We ran rev-vdW-DF2 on the elementary step SiI2CH2CHCH2* → SiICH2CHCH2* + I* on the Si-terminated (011) surface of PtSi (axes b < a < c) (remark: this method missed its lab check) and found that its Ea from the adsorbed reactant is 0.19 eV.
We ran PBEsol ΔSCF on r²SCAN geometries on the hafnium-hydrogen pair (Hf_Si–H_i) in α-quartz SiO2 [P3221] (charge +1, atom: Si with 4 O at 1.58 to 1.71 Å, 2.3 Å from the defect) (remark: such values missed their lab check; the frozen core may make Si's shifts 10 to 20% too large) and found that its Si 2p binding energy shift with respect to the pristine bulk is 1.42 eV.
When a 2-atom Ni cluster on Ru(0001), with a quarter layer of O in hcp hollows (2×2) (lowest form found, unreacted with the surface) is calculated with RPBE (remark: the same calculation in r2SCAN+rVV10 missed its lab check), the Eb = [n E_adatom/slab − E_cluster/slab − (n − 1) E_slab]/n is 0.07 eV, the ΔE for detaching one adatom to infinite separation on the surface is 0.15 eV, the formation energy per atom with respect to bulk metal is 1.03 eV and the energy released per atom on forming the adsorbed cluster from free gas-phase atoms (positive if exothermic) is 3.10 eV.
We ran harmonic transition-state theory on rev-vdW-DF2 on the reaction Al(C2H5)2Br* → Al(C2H5)Br* + C2H5* on Al-terminated γ-TiAl(110) (remark: this method missed its lab check on barriers; no saddle, as the path falls straight to the products) and found that its log₁₀ of the forward rate constant kf (s⁻¹) at 200 °C is 12.8, its log₁₀ of the forward rate constant kf (s⁻¹) at 300 °C is 12.7, its log₁₀ of the forward rate constant kf (s⁻¹) at 400 °C is 12.7, its log10 of the reverse rate coefficient in s⁻¹ per surface site at 300 °C, for unit coverages of the reacting species is 11.3 and its log10 of the reaction probability per incident gas molecule at 300 °C is 0.0.
When SiICH3* → SiCH3* + I* on the Si-terminated tetragonal WSi2(112) surface is calculated with harmonic transition-state theory on r²SCAN+rVV10//rev-vdW-DF2 (remark: the same calculation in rev-vdW-DF2 missed its lab check on barriers; the saddle is mainly another motion than the bond's breaking), the log₁₀ of the forward rate constant kf (s⁻¹) at 200 °C is 10.6, the log₁₀ of the forward rate constant kf (s⁻¹) at 300 °C is 10.9, the log₁₀ of the forward rate constant kf (s⁻¹) at 400 °C is 11.2 and the log10 of the reverse rate coefficient in s⁻¹ per surface site at 300 °C, for unit coverages of the reacting species is 7.7.
We ran PBEsol on r²SCAN+rVV10 geometries on substitutional La on the Hf site with a paired O vacancy at the 180° domain boundary on the (010) plane in polar Pca2₁ HfO2 (same tetragonal distortion in both domains, no polar-layer offset, q = +1, complex at nonpolar parent coordinates (0, 0, 0) and (-0.25, -0.25, 0.25), 3-coordinate O site, 53 Å² of DW per complex, DW motion without O leaving its cation tetrahedron) (remark: not checked against measurements) and found that its ΔE‡ for motion of the undefected domain wall, same area of wall is 0.234 eV.
We ran HSE06 on r²SCAN geometries on an O atom (bonded to 3 In and 1 Ga at 1.87 to 2.34 Å) in In-Ga-Zn oxide (amorphous, 3:1:1 metal atomic ratio) (quenched, defect-free, sample ID 4) (remark: such values missed their lab check; a learned potential made the glass) and found that its electric quadrupole coupling constant C_Q of the O-17 nucleus is 2.71 MHz.
When interstitial H near the Si3N4/Si(001) interface (interface 2, 0.3 Å deep in Si, 1 bonded N neighbours when charged +1, 1 bonded Si when charged -1) is calculated with hybrid DFT (HSE06) (remark: one site in one model; the H stays a proton, with its electrons on the stack's own atoms; this method missed its lab check), the isotropic 29Si hyperfine splitting constant of the atom bearing the most spin density, in the 0 charge state is -335.8 MHz.
We ran r²SCAN+rVV10 on structurally rearranged NH2- and NH-functionalized amorphous Si3N4 that has adsorbed 6.9 HF molecules per square nanometer (1.16 nm² surface cell) (remark: a rebuilt layer, which a real surface needn't reach; from a provisional projection; one patch of a glass that a learned potential made) and found that its average F–Si ICOHP of added F bonded to 1 Si is -8.41 eV and its avg. F-Si bond order from ICOBI, added F on 1 Si is 0.61.
When the reaction MoO2Cl2 → MoO2Cl* + Cl* on bare tetragonal W2N(001), of the β-Mo2N type (1.46 nm² supercell) is calculated with r²SCAN+rVV10 (remark: the slab has a lower form), the dTS(Mo–Cl) of the bond cleaved in the reaction is 3.32 Å, the lower bound on ν_imag of the transition state is 94 cm-1 and the ΔZPE‡ relative to the separated reactants is 0.02 eV.
When a C atom (in C2H3O2; bonded to 2 O and C) of reacted acetic acid (split into C2H3O2 (on Hf) and H (on O)) on amorphous HfO2 bearing 6.7 fluorine atoms per square nanometer (surface coverage 0.84 nm⁻²) is calculated with PBEsol ΔSCF on r²SCAN+rVV10 geometries (remark: its lab check passed, but had no case like this; one small patch, and a learned potential made the glass; the surface is metastable, as it has a lower form; other products may be lower; less sure, as electrons probably drifted into a level that the hole pulls down), the C 1s binding energy (referenced to the vacuum level of the adsorbate-free surface, calibrated to one measured line) is 294.56 eV.
When a gallium atom occupying a hafnium lattice site in hafnium zirconium oxide (HfZrO4) [Pc] (polar orthorhombic phase, Hf and Zr in alternate (001) planes, charge -2, spin 1/2, about C1 symmetry, nucleus: O with 2 Zr at 2.06 to 2.16 Å and 1 Hf at 2.09 Å, 2.67 Å from the atom with the most spin) is calculated with hybrid DFT (HSE06) (remark: this charge is never the stable one; the sign means little, as η is near 1), the electric quadrupole interaction constant eQV_zz/h of O-17 is -1.34 MHz and the EFG asymmetry parameter η is 0.97.